Within r2SCAN+rVV10, orthorhombic CaAg(001) deposited on fluorite CaF2(111) is found to have a shortest distance across of 2.27 Å and an interface dipole of 1.05 eV.
a rhombohedral RbHoO2(10-14)/orthorhombic SrGd2O4(101) junction, coincidence cell 2 was studied in r2SCAN+rVV10 with HSE06 band edges (remark: 4f levels left out), where its valence offset (film less substrate) equals 0.0285 eV and its conduction offset (film less substrate) equals 0.00462 eV.
Within r2SCAN+rVV10 with HSE06 band edges, a rock-salt LiI(100)/defect chalcopyrite ZnIn2Te4(001) junction, coincidence cell 2 is found to have a valence offset (film less substrate) of -1.47 eV and a conduction offset (film less substrate) of 2.05 eV.
When Al on Ge is measured, the Schottky barrier for electrons is 0.48 eV (300 K, vacuum cleaved, C-V) and the Schottky barrier for holes is 0.18 eV (interface Fermi level relative to valence-band maximum). Within r2SCAN with HSE06 band edges, Al on a Ge(001) substrate (remark: this method failed a lab check: a barrier's change between two contacts on one III–V crystal; this method failed a lab check: a barrier's change between two nitrides or other such compounds on Si or Ge) is found to have an electron barrier of 0.609 eV and a hole barrier of 0.0437 eV.
Within r2SCAN+rVV10 with HSE06 band edges, an orthorhombic Ag5SbS4(010)/rhombohedral Bi2Te2Se(0001) junction, coincidence cell 2 is found to have a valence offset (film less substrate) of -0.769 eV and a conduction offset (film less substrate) of 0.415 eV.
Within DFT (r2SCAN), Al3Ta on a-SiO2 (remark: a learned potential made the glass) is found to have an effective work function of 3.89 eV, a work function of the parted electrode of 4.23 eV and a unrelaxed work of separation of 0.546 J/m².
GdIr2Si2 (space group P4/nmm) was studied in DFT (r2SCAN), where its calculated band gap equals 0.0 eV.
the AlAsP (P fraction 0.5)/In0.125Al0.875As0.125P0.875 heterojunction on GaP(001) was studied in HSE06 + spin-orbit coupling, where its electron barrier from the first layer into the second equals -0.00577 eV, its hole barrier from the first layer into the second equals 0.130 eV, its calculated first layer's gap equals 1.85 eV and its calculated second layer's gap equals 1.98 eV.
amorphous Ti0.7Mg0.3O1.7 on 4H-SiC was studied in DFT (r2SCAN) (remark: a learned potential made the glass), where its insulator density equals 3.35 g/cm³ and its insulator's optical permittivity equals 4.26.
Within DFT (r2SCAN), TaGe2 on a ZnS(001) substrate is found to have an interface energy of 1.10 J/m².
Within r2SCAN+rVV10, Ta(110) on LiCl(001) (rock salt structure) (remark: this method failed a lab check: a work of adhesion's change between two substrates) is found to have a work of separation of 0.460 J/m², a work of adhesion (at most twice the metal's surface energy) of 0.455 J/m² and a contact angle of 147 degrees.
a rhombohedral NaTlO2(10-14)/cubic Ge(110) junction was studied in r2SCAN+rVV10 with HSE06 band edges, where its valence offset (film less substrate) equals -2.45 eV and its conduction offset (film less substrate) equals -1.30 eV.
hexagonal Ti5CuBi3 (space group P6_3/mcm) was studied in r2SCAN+rVV10, where its density equals 9.29 g/cm³, its energy above competing phases equals -7 meV/atom, its cohesive energy equals 4.29 eV/atom and its states at Fermi level equals 0.54 per eV per atom.
Within r2SCAN+rVV10, tetragonal BiOF(001) deposited on cubic BaSe(100) is found to have a work of separation of 0.488 J/m², a shortest distance across of 2.66 Å and an interface dipole of 0.106 eV.
In3Ni on a-Al2O3 was studied in DFT (r2SCAN) (remark: a learned potential made the glass), where its work function of the parted electrode equals 4.08 eV and its unrelaxed work of separation equals 0.422 J/m².
Within r2SCAN+rVV10 with HSE06 band edges, a zinc-blende ZnTe(110)/rock-salt NdN(100) junction (remark: 4f levels left out) is found to have a valence offset (film less substrate) of 0.119 eV and a conduction offset (film less substrate) of 1.66 eV.
B2 HoRh(111) deposited on hexagonal Zn(0001) was studied in r2SCAN+rVV10, where its work of separation equals 2.91 J/m², its shortest distance across equals 2.47 Å and its contact potential equals -0.267 eV.
Within r2SCAN+rVV10 with HSE06 band edges, a tetragonal La2Pd2O5(100)/rhombohedral Al4C3(0001) junction is found to have a valence offset (film less substrate) of -1.38 eV and a conduction offset (film less substrate) of -0.667 eV.
Within r2SCAN+rVV10, α-Ti3AlC2(0001) deposited on cubic Si(100) is found to have a shortest distance across of 2.50 Å and an interface dipole of 0.194 eV.
Within r2SCAN+rVV10, tetragonal Sr2TiO4(110) deposited on trigonal CaZn2As2(10-11) is found to have a work of separation of 0.646 J/m², a shortest distance across of 1.98 Å and an interface dipole of -0.809 eV.
Within r2SCAN+rVV10, rutile IrO2(110) deposited on WC-type MoP(10-10) is found to have a work of separation of 3.13 J/m², a shortest distance across of 1.63 Å and a contact potential of 0.650 eV.
Within r2SCAN+rVV10, cubic DyH2(111) deposited on hexagonal Dy(0001) is found to have a work of separation of 2.06 J/m², a shortest distance across of 2.23 Å and a contact potential of -0.358 eV.
Within r2SCAN with HSE06 band edges, BaSi on amorphous HfSiO4 (remark: a learned potential made the glass; doubtful) is found to have a hole barrier of 5.14 eV.
Within r2SCAN+rVV10, the interface between Ta(110) and NaTaO3(120) is found to have a spacing of 1.26 Å.
Within HSE06 + spin-orbit coupling, the InGaP (In fraction 0.5)/In0.125Al0.625Ga0.25As heterojunction on GaAs(001) is found to have an electron barrier from the first layer into the second of 0.104 eV, a hole barrier from the first layer into the second of -0.191 eV, a calculated first layer's gap of 1.94 eV and a calculated second layer's gap of 1.85 eV.
Within r2SCAN+rVV10 with HSE06 band edges, Pnma BaCu2Se2(001) on R-3c Al2O3(0001) is found to have a valence offset (film less substrate) of 2.92 eV and a conduction offset (film less substrate) of -3.59 eV.
fluorite-type PtIn2(111) deposited on trigonal SnSe2(0001) was studied in r2SCAN+rVV10 (remark: this method failed a lab check: work of separation), where its work of separation equals 0.704 J/m².
Within r2SCAN+rVV10 with HSE06 band edges, a tetragonal Ba2SnO4(001)/cubic CsF(100) junction is found to have a valence offset (film less substrate) of 2.77 eV and a conduction offset (film less substrate) of -0.158 eV.
tetragonal FeF2(110) deposited on SiO2(100) [P4_12_12] was studied in r2SCAN+rVV10, where its shortest distance across equals 1.64 Å.
When FeCo (Pm-3m) is measured, the saturation moment per atom is 2.5 μB (ordered CsCl type, 298 K, atomically ordered, approximate value). B2 FeCo (space group Pm-3m) was studied in DFT (r2SCAN), where its net magnetic moment equals 2.4 μB per atom.
LaW on amorphous HfO2 was studied in DFT (r2SCAN) (remark: a learned potential made the glass), where its work function of the parted electrode equals 2.69 eV and its unrelaxed work of separation equals 2.78 J/m².
Within r2SCAN+rVV10, Fm-3m Al(110) on Pmmn Cu3Al(021), fit 4 is found to have a work of separation of 2.33 J/m², a shortest distance across of 2.34 Å and a contact potential of -0.736 eV.